| formula | symmetry | case | method | calculated E_gap [eV] |
|---|---|---|---|---|
| Mn2FeSi | P4/mmm | on the lattice of Mn2FeZn | PBEsol+DMFT | 0.0 |